Computed values

Task: estimate the DFT (PBEsol) result for the (010) surface of TiCu2 (space group Cmcm) (11.3 Å film).
Answer: D(E) averaged from about 0.4 eV below to about 0.4 eV above E_F 0.676 states/eV per atom